DFT results

ScPd2Li (space group Fm-3m), on the lattice of ScPd2Pb by HSE -> N(E) within ~0.2 eV of EF 0.386 states/eV per atom, avg. Fermi velocity vF 7.393 10⁵ m/s
rhombohedral NiCo3Ge3Si (space group R3), -0.8% equibiaxial strain in (10-10) by HSE12s -> N(E) within ~0.2 eV of EF 0.259 states/eV per atom, E_strained − E_unstrained 1.638 meV atom⁻¹, average in-plane stress (tensile positive) -2.902 GPa
ScZrBi (space group I4/mmm), -4.5% biaxial strain in the (110) plane by revTPSS -> N(E) within ~0.2 eV of EF 0.990 states/eV per atom
orthorhombic Hf3NiC (space group Cmcm) by GGA-PBEsol -> N(E) within ~0.2 eV of EF 0.649 states/eV per atom, VRH shear modulus G 88.78 GPa, VRH-averaged elastic modulus E 226.7 GPa, ν_VRH 0.277, longitudinal acoustic velocity (polycrystalline average) 4.732 km/s, transverse sound velocity vt of the polycrystalline aggregate 2.628 km/s
monoclinic Ti4C2SnPb (space group P2/m) by HSE -> N(E) within ~0.2 eV of EF 0.457 states/eV per atom
orthorhombic Co2NiAgAl4 (space group Pmm2) by GGA-PBEsol -> N(E) within ~0.2 eV of EF 0.445 states/eV per atom, VRH shear modulus G 72.21 GPa, VRH-averaged elastic modulus E 188.8 GPa, max. atomic spin moment ms 0.137 Bohr magnetons, ν_VRH 0.307, longitudinal acoustic velocity (polycrystalline average) 6.319 km/s
Sc4SeS2 (space group R-3m) by r²SCAN+rVV10 -> N(E) within ~0.2 eV of EF 0.511 states/eV per atom, VRH shear modulus G 46.89 GPa, VRH-averaged elastic modulus E 119.7 GPa, elastic constant C11 164.1 GPa, elastic constant C12 36.89 GPa, elastic constant C13 61.78 GPa
trigonal SrScPt2Ga2 (space group P-3m1) by HSE -> N(E) within ~0.2 eV of EF 0.511 states/eV per atom
orthorhombic AlWTiHf2N5 (space group Imm2), uniaxial strain ε = +1% along [010] by GGA-PBEsol -> N(E) within ~0.2 eV of EF 0.385 states/eV per atom, E_strained − E_unstrained 1.774 meV atom⁻¹, uniaxial stress (+ tensile, − compressive) 5.423 GPa
NpCuSbO (space group P4/nmm), +3.6% shear strain between [110] and [001] by r²SCAN -> N(E) within ~0.2 eV of EF 0.742 states/eV per atom, spin polarization ratio near the Fermi energy 74.09 %, max. atomic spin moment ms 3.467 Bohr magnetons
tetragonal Ca2Pd3AgGa4 (space group P-4m2) by LDA -> N(E) within ~0.2 eV of EF 0.520 states/eV per atom
hexagonal Ti3Sn by LAK -> N(E) within ~0.2 eV of EF 0.994 states/eV per atom
rhombohedral FeCu2Au (space group R-3m), constrained to the FePd2Au lattice by GGA-PBEsol -> N(E) within ~0.2 eV of EF 0.659 states/eV per atom, avg. Fermi velocity vF 4.423 10⁵ m/s, spin polarization ratio near the Fermi energy -51.00 %, max. atomic spin moment ms 2.837 Bohr magnetons, orbital moment of the most magnetic element 0.086 Bohr magnetons
hexagonal niobium monoxide (space group P-6m2) by GGA-PBEsol -> N(E) within ~0.2 eV of EF 0.522 states/eV per atom, avg. Fermi velocity vF 6.216 10⁵ m/s
hexagonal vanadium carbide (space group P63/mmc), initialized in the wurtzite phase by WC -> N(E) within ~0.2 eV of EF 0.673 states/eV per atom, avg. Fermi velocity vF 3.652 10⁵ m/s
orthorhombic ScPb (space group Pnma) by r²SCAN+SOC -> N(E) within ~0.2 eV of EF 0.678 states/eV per atom
Mn2Rh3As (space group P-3m1), on the lattice of Mn2Rh3Sb by TM -> N(E) within ~0.2 eV of EF 0.412 states/eV per atom, spin polarization ratio near the Fermi energy 58.65 %, max. atomic spin moment ms 3.840 Bohr magnetons
Pb3HgSe4 (space group P4/mmm) by BLYP -> N(E) within ~0.2 eV of EF 0.102 states/eV per atom
trigonal Ba2NiAg3Si2 (space group P3m1), constrained to the Ba2NiCu3Si2 lattice by optB86b-vdW -> N(E) within ~0.2 eV of EF 0.457 states/eV per atom
Sn3Ge3C2 (space group R3m) by optB88-vdW -> N(E) within ~0.2 eV of EF 0.322 states/eV per atom
tetragonal TaTi (space group P4/nmm), +3% equibiaxial strain in (100) by HSE -> N(E) within ~0.2 eV of EF 1.326 states/eV per atom, avg. Fermi velocity vF 4.426 10⁵ m/s
tetragonal TaZn (space group P4/nmm) by HSEsol -> N(E) within ~0.2 eV of EF 0.630 states/eV per atom, avg. Fermi velocity vF 5.507 10⁵ m/s
Ir2Ni (space group P-3m1), -0.75% biaxial strain in the (11-20) plane by HSE12s -> N(E) within ~0.2 eV of EF 0.661 states/eV per atom, avg. Fermi velocity vF 6.655 10⁵ m/s, E_strained − E_unstrained 3.271 meV atom⁻¹, average in-plane stress (tensile positive) -5.594 GPa
NiAs-type IrSn (space group P63/mmc), +1.5% biaxial strain in the (11-20) plane, other dimensions held by LDA -> N(E) within ~0.2 eV of EF 0.407 states/eV per atom, avg. Fermi velocity vF 7.494 10⁵ m/s, E_strained − E_unstrained 10.76 meV atom⁻¹, average in-plane stress (tensile positive) 5.828 GPa